crystal	symmetry	system	experiment	theory	result
BeLi<sub>2</sub>Cl<sub>4</sub>	I-4	-	-	DFT (PBE)	density 1.81 g/cc; energy relative to competing phases 16 meV/atom; cohesive energy of the solid 3.50 eV atom⁻¹
iron thiophosphate	C2/m	-	density 3.1 g/cm³ (X-ray density, X-ray diffraction)	r2SCAN+rVV10	density 3.13 g/cc
gamma-PdCl2	P21/c	-	PdCl2 (phase not stated): density 4 g/cm³ (291 K), cohesive energy 2.83 eV per atom (heats of formation)	r2SCAN+rVV10	density 4.53 g/cc; cohesive energy of the solid 3.07 eV atom⁻¹
SrCrSi2O6	P-1	-	-	r2SCAN+rVV10	density 3.64 g/cc; energy relative to competing phases 31 meV/atom; cohesive energy of the solid 6.20 eV atom⁻¹
SrCaCr2O4	P4/mmm	-	-	r2SCAN+rVV10	density 4.88 g/cc; cohesive energy of the solid 5.49 eV atom⁻¹
InTeI	P2<sub>1</sub>/c	-	density 5.07 g/cm³ (monoclinic, experimental density, not X-ray)	rev-vdW-DF2	density 5.25 g/cc; energy relative to competing phases -27 meV/atom
GaNi<sub>3</sub>Ti<sub>3</sub>Si<sub>2</sub>	P-62m	-	-	DFT (PBE)	density 6.06 g/cc; energy relative to competing phases 36 meV/atom; cohesive energy of the solid 5.37 eV atom⁻¹; density of states at the Fermi level 0.70 per eV per atom
Ag<sub>5</sub>TlSe<sub>3</sub>	P4/nbm	-	-	r2SCAN+rVV10	density 8.44 g/cc; energy relative to competing phases 3 meV/atom; cohesive energy of the solid 3.10 eV atom⁻¹
Fe3Te	Pmmn	-	-	DFT (r2SCAN)	density 6.96 g/cc; energy relative to competing phases 69 meV/atom; cohesive energy of the solid 4.06 eV atom⁻¹; density of states at the Fermi level 0.49 per eV per atom
NaOH	Cm	-	NaOH (Cmcm): density 2.03 g/cm³, cohesive energy 999.75 kJ/mol (enthalpy of atomisation at 298 K)	r2SCAN+rVV10	density 2.31 g/cc; energy relative to competing phases 41 meV/atom; cohesive energy of the solid 3.54 eV atom⁻¹
AlFe<sub>5</sub>Mn<sub>2</sub>	P4/mmm	-	-	DFT (r2SCAN)	density 6.90 g/cc; cohesive energy of the solid 4.22 eV atom⁻¹; density of states at the Fermi level 0.62 per eV per atom
Ir<sub>3</sub>Mg	P6<sub>3</sub>/mmc	-	-	DFT (PBE)	density 16.82 g/cc; cohesive energy of the solid 5.92 eV atom⁻¹; density of states at the Fermi level 1.65 per eV per atom
Hf3Ge2O10	P1	no spin	-	DFT (PBE)	density 7.63 g/cc; cohesive energy of the solid 6.47 eV atom⁻¹
Fe<sub>4</sub>K<sub>13</sub>O<sub>17</sub>	P-1	-	-	r2SCAN+U	density 2.78 g/cc; energy relative to competing phases 66 meV/atom
HfRb<sub>2</sub>Br<sub>6</sub>	P6<sub>3</sub>mc	-	-	r2SCAN+rVV10	density 4.69 g/cc; energy relative to competing phases 8 meV/atom; cohesive energy of the solid 3.77 eV atom⁻¹
Nb2WB2	P4/mbm	-	-	DFT (r2SCAN)	density 10.60 g/cc; energy relative to competing phases -6 meV/atom; cohesive energy of the solid 7.33 eV atom⁻¹; density of states at the Fermi level 0.25 per eV per atom
W<sub>2</sub>FeMnO<sub>8</sub>	P2/c	-	density 7.37 g/cm³ (wolframite, synthetic)	r2SCAN+U	density 7.34 g/cc; energy relative to competing phases 0 meV/atom
B3O3N	R3m	-	-	DFT (PBE)	density 3.41 g/cc; energy relative to competing phases 351 meV/atom; cohesive energy of the solid 6.47 eV atom⁻¹
TiZrBa<sub>2</sub>N<sub>4</sub>	P4/nmm	-	-	DFT (r2SCAN)	density 5.69 g/cc; energy relative to competing phases 13 meV/atom; cohesive energy of the solid 5.72 eV atom⁻¹
SnP6S	Cm	-	-	optB86b-vdW	density 3.39 g/cc; energy relative to competing phases 92 meV/atom; density of states at the Fermi level 0.12 per eV per atom
FeNiSe<sub>4</sub>	P2<sub>1</sub>/c	-	-	DFT (r2SCAN)	density 6.95 g/cc; cohesive energy of the solid 3.54 eV atom⁻¹
Cu<sub>2</sub>Li<sub>2</sub>O<sub>3</sub>	P4/mmm	-	-	DFT (r2SCAN)	density 5.01 g/cc; energy relative to competing phases 142 meV/atom; cohesive energy of the solid 3.97 eV atom⁻¹; density of states at the Fermi level 0.20 per eV per atom
FeLiIO<sub>6</sub>	P312	-	-	DFT (r2SCAN)	density 4.78 g/cc; energy relative to competing phases 47 meV/atom; cohesive energy of the solid 3.71 eV atom⁻¹
actinium(III) iodide	P6<sub>3</sub>/m	-	-	DFT (PBEsol)	density 6.22 g/cc
CoCuRbF<sub>6</sub>	Cc	-	-	r2SCAN+U	density 3.99 g/cc
Ni<sub>4</sub>Co<sub>3</sub>Fe<sub>9</sub>	Pm-3m	-	-	DFT (r2SCAN)	density 8.26 g/cc; energy relative to competing phases 66 meV/atom; cohesive energy of the solid 4.75 eV atom⁻¹; density of states at the Fermi level 1.09 per eV per atom
Os<sub>2</sub>Re<sub>2</sub>PrB<sub>4</sub>	P-4	-	-	DFT (PBE)	density 13.18 g/cc; energy relative to competing phases 33 meV/atom; density of states at the Fermi level 0.45 per eV per atom
SrHgCdF6	P-6	-	-	DFT (r2SCAN)	density 7.33 g/cc; energy relative to competing phases 27 meV/atom; cohesive energy of the solid 3.71 eV atom⁻¹
In2Se3	R3m	-	In2Se3 (orthorhombic): density 5.67 g/cm³; In2Se3 (phase not stated): cohesive energy 3.05 eV per atom (heats of formation)	r2SCAN+rVV10	density 5.68 g/cc; energy relative to competing phases -27 meV/atom; cohesive energy of the solid 3.36 eV atom⁻¹
BaCs<sub>2</sub>Ge<sub>4</sub>	P3m1	-	-	DFT (r2SCAN)	density 3.24 g/cc; energy relative to competing phases 185 meV/atom; cohesive energy of the solid 2.97 eV atom⁻¹
WFe<sub>2</sub>O<sub>6</sub>	Pbcn	-	-	r2SCAN+rVV10	density 6.95 g/cc; energy relative to competing phases 12 meV/atom; cohesive energy of the solid 5.91 eV atom⁻¹
CrNa<sub>2</sub>Se<sub>2</sub>	Cmc2<sub>1</sub>	-	-	DFT (PBE)	density 3.54 g/cc; energy relative to competing phases 128 meV/atom; cohesive energy of the solid 3.04 eV atom⁻¹